Simulation summary

When triclinic H2Cl2O5 (space group P1) is calculated with r2SCAN+D4, the volume is 13.8 Å³ per atom.